orthorhombic Ag2CdHfSe2Te2 (No. 42) by DFT (r2SCAN) → formation energy -0.6 eV per atom
orthorhombic Rb2InBi (No. 63) by hybrid DFT (HSE06) → formation energy -0.2 eV per atom